Computed values

formula  symmetry  system  theory  remark  result
hexagonal silicon carbide (SiC)  No. 186  molybdenum on the silicon sublattice at the Si core of a vacancy-type Frank partial, 4H polytype, b = 1/4[0001], line direction ⟨11-20⟩, fault plane (0001), lowest-energy core found, one defect every 12.3 Å along the line  HSE06 on r²SCAN geometries  not checked against measurements  (0/-1) transition level above the bulk valence band maximum for the defect in bulk material 3.08 eV
zinc-blende-type Al₀.₆₇Sc₀.₃₃N alloyed with Ca and Si at cation fractions of 8.33% and 8.33%, respectively  -  zero stress, one Al₂₄Sc₁₆Si₄Ca₄N₄₈ special quasirandom structure (SQS)  HSE06 on r²SCAN+rVV10 geometries  not checked against measurements  total energy relative to the wurtzite structure 91.3 meV per formula unit